Within r2SCAN, Ba3Nb4O12 [Im-3m, No. 229] is found to have a Ba-5d N(EF) per eV per Ba atom of 0.025, a Nb-4d N(EF) per eV per Nb atom of 0.79 and an O-2p N(EF) per eV per O atom of 0.034. As8Hf5Sc3 [R-3m, No. 166] was studied in r2SCAN, where its shortest Hf–As bond length equals 2.70 Å and its shortest Sc–As bond length equals 2.71 Å.